DFT results

compound; method; remark; result
Si(0)-Si(+2)-NH diffusion step of C at the (001)-oriented Si/SiO₂ interface (NH instead of O, structural model A, entry no. 47, 2.36 Å Si-Si bond, 147° Si-O-Si angle); r2SCAN (VASP, on a learned potential's structure); -; "energy change in the hop 1.47 eV; migration barrier 2.63 eV"
O_ads on Pd/V(110) capped with one monolayer of Cu (strain = +4%); PET-MAD (a learned potential); -; "O adsorption energy at 1/4 ML -3.33 eV; O adsorption energy from 1/4 to 1/2 ML -2.05 eV; O adsorption energy from 1/2 to 1 ML -0.866 eV; upright O vibration at 1/4 ML 236 cm⁻¹"
Sn for Si in plane 2 (site 4, with 3 Ti and 3 Si as neighbours) at a contact of amorphous Ti0.50Si0.50 on Si, sample 16; a tunnelling model on HSE06+SOC; -; log10 of the contact resistivity in Ω cm² -8.85
silicon contacted by amorphous Ti₀.₃₃Si₀.₆₇ (sample 3) with B in place of Si at site 2 of plane 3 (4 neighboring Si atoms); a tunnelling model on HSE06+SOC (our DFT code); -; log10 of the contact resistivity in Ω cm² -9.38
a Σ3(111) grain boundary in Mo with O in hole 1 and S in hole 3 and its roomy atom taken out and S for its tight atom; PET-MAD (a learned potential); -; "segregation energy per defect -1.74 eV; boundary energy -2.21 J/m²; excess volume 2.56 Å"
silicon contacted by amorphous Co₀.₅₀Si₀.₅₀ (sample 1) with P in place of Si at site 2 of plane 4 (4 neighboring Si atoms); HSE06+SOC; -; "segregation energy from the bulk -0.762 eV; shift of the electron barrier -0.660 eV"
(10-11) ruthenium grain boundary with one atom removed from the small-volume site per 2-fold cell; PET-MAD (a learned potential); -; "segregation energy per defect -0.5 eV; boundary energy 1.46 J/m²; excess volume 0.347 Å"
S-doped Mo Σ3(111) GB (substitution at the compact site); r2SCAN (our DFT code, on a learned potential's structure, coarse mesh); -; "segregation energy per defect -2.75 eV; boundary energy -0.274 J/m²"
oxygen on a monolayer of Pd on Ru(0001), after 1000 L of O2 at 450 K; PET-MAD (a learned potential); -; "adsorption energy of the last O atoms -1.04 eV; mean O adsorption energy -1.44 eV"
O₂ on O-covered Os(0001) (θ_O = 3/4 ML) at a strain of -1%; the mean of r2SCAN and BEEF-vdW; -; "O2 dissociation barrier 0.70 eV; O2 dissociative adsorption energy -2.16 eV; work function before O2 arrives 6.20 eV"
O/Mo(110) at +6% strain; r2SCAN (VASP); -; "O adsorption energy at 1/4 ML -4.22 eV; O adsorption energy from 1/4 to 1/2 ML -4.17 eV; O adsorption energy from 1/2 to 1 ML -3.59 eV; upright O vibration at 1/4 ML 442 cm⁻¹"
atomic oxygen on the Ir(111) surface following a 3 L O₂ exposure at 350 K; kinetic Monte Carlo on PET-MAD (a learned potential); -; oxygen coverage 0.53 ML
In_Si defect coordinated to 1 Ti and 4 Si at site 2 in plane 2 of Si/a-Ti₀.₅₀Si₀.₅₀ junction sample 26; a tunnelling model on r2SCAN (VASP, relaxed, spin orbit: False); -; log10 of the contact resistivity in Ω cm² -8.71
O2 on a monolayer of Os on Tc(0001) at -4.8% strain, with oxygen at 3/4 ML; BEEF-vdW (Quantum ESPRESSO); may be unconverged; work function before O2 arrives 6.39 eV
silicon contacted by amorphous Zr₀.₅₀Si₀.₅₀ (sample 2) with Sn in place of Si at site 1 of plane 4 (4 neighboring Si atoms); a tunnelling model on r2SCAN (VASP, relaxed); -; log10 of the contact resistivity in Ω cm² -9.16
Al_Ge defect coordinated to 2 Ni and 2 Ge at site 4 in plane 1 of Ge/a-Ni₀.₅₀Ge₀.₅₀ junction sample 3; r2SCAN; -; "volume added by the dopant -0.932 Å³; energy left once the dopant is taken out 0.00076 eV; volume change left once the dopant is taken out, in size 0.059 Å³"